First-principles data

According to LDA, C14 YOs2 ((0001) plane strained biaxially by +3.6%) has an electronic density of states near the Fermi level (within about 0.4 eV) of 1.027 states/eV per atom.